First-principles data

a subsurface F interstitial in CoSi(100) (Co/Si termination) (F coverage 5.1 atoms/nm² (4 per cell), most weakly bound atom at its most stable site 2.15–4.3 Å below the surface, the rest staying adsorbed) was studied in rev-vdW-DF2 (remark: this method missed its lab check on pure metals; metastable, as a structure with a displaced host atom lies lower), where its energy with respect to surface-adsorbed F equals 5.37 eV.